DFT results

[PET-MAD corrected by r2SCAN] behierite (tantalum borate), temperature: 1200: difference between the largest and the smallest expansion along the cell's axes, from 300 K to 1200 K, in dynamics under a potential corrected by DFT = 1.2 10⁻⁶/K, size of the mean linear thermal expansion from 300 to 1200 K = 6.3 10⁻⁶/K